Calculated properties

At the HISS level, V_GaH_3 near the interface of amorphous Al₂O₃ on amorphous InGaZnO₄ (2.2 Å from interface 1 on the amorphous InGaZnO₄ side) (remark: one site in one model; includes a wider rearrangement of the stack; not checked against measurements) shows a passivation reaction energy (negative if exothermic) exchanging atoms with H2 molecules (Fermi level at mid-gap of amorphous InGaZnO4) of -6.60 eV.